[HSE06] PtRb₂Se₂ (Immm), +3.6% biaxial strain in the (100) plane: theoretical band gap = 1.98 eV
[r2SCAN] B₄Al₃Sb₄As₃ (R3m): atomic volume = 20.4 A^3/atom
[SCAN] Sc₂Te₃ (P2₁/m) (remark: doubtful): electron effective mass = 0.63 m_e
[PBEsol+DMFT] ordered AlZr₀.₅Ti₀.₅ (P4mm): maximum dynamically screened moment of a d shell in the paramagnetic state = 0.228 μB, largest instantaneous d-shell moment m_inst = 1.661 μB, mass enhancement m*/m = 1.123